First-principles data

O interstitial at SiO₂/4H-SiC interfaces on the two polar faces, 4.9 Å into 4H-SiC from interface 2, C face (0001̄) of 4H-SiC against SiO₂, bonded to 1 C + 2 Si at charge +2 and to 3 Si at charge -2 by TASK (remark: one site in one model; one charge is only metastable; the same calculation in HSE06 missed its lab check) => transition level above valence band of 4H-SiC (+2/+1) -0.46 eV, transition level above valence band of 4H-SiC (+1/0) -0.30 eV, transition level above valence band of 4H-SiC (0/-1) 3.21 eV
amorphous Ga-Zn oxide (Ga:Zn = 1:1), Zn atom (bonded to 4 O; 3.58 Å from the defect) at an O vacancy holding one H (charge -1; as H on metal; the missing O was bonded to 2 Ga and 1 Zn; nearest metals Ga at 1.4 Å, Ga at 2.0 Å, Zn at 2.0 Å, Ga at 3.3 Å and Ga at 3.5 Å) by r2SCAN (remark: not checked against measurements; a learned potential made the glass; metals trap two of the electrons; includes a lasting rearrangement of the glass; without the cell's charged background, about 0.2 eV higher per unit of positive charge; with the core hole its sign may differ) => initial-state Zn 1s binding-energy shift (relative to its element's mean in the defect-free film) -0.62 eV, initial-state Zn 1s binding-energy shift (relative to the same atom without the defect) -0.21 eV